First-principles data

According to r2SCAN, AlInPAs (P3m1) has a volume of 24.3 Å³ per atom. According to PBEsol, Cd2Al3 (P-3m1) has a volume of 20.8 Å³ per atom. According to r2SCAN, Co6USc3Ge2 (P3m1) (biaxial ε∥ = +3%, (0001) plane) has a volume of 14.4 Å³ per atom. At the PBEsol level, Fe2Co4AlZn (P4/nmm) shows a volume of 11.0 Å³ per atom. According to EAM (force field), Cu6Al (R-3) has a volume of 13.0 Å³ per atom. According to r2SCAN, Pd2Ti2SiGe (P21/m) (at 8 gigapascals) has a volume of 14.5 Å³ per atom. At the HISS level, MnAl2SnO6 (R3) shows a volume of 9.8 Å³ per atom. According to PET-MAD-S 1.6+D3(BJ) (machine-learned potential), C4H8N10S8 (P-1) has a volume of 13.5 Å³ per atom.